Within LAK on r2SCAN geometries, an O atom (bonded to 2 Ga and 2 Zn; 2.98 Å from the defect) at interstitial H (charge -1; as H on metal; nearest metals Zn at 1.6 Å, Zn at 1.8 Å, Ga at 3.0 Å, Zn at 3.4 Å and Zn at 3.4 Å) in a-InGaZnO4 model prepared by cooling at 3 K/ps (remark: such values missed their lab check; a learned potential made the glass; usually not the lowest form at this charge; includes a lasting rearrangement of the glass) is found to have a quadrupole coupling C_Q of ¹⁷O of 3.20 MHz.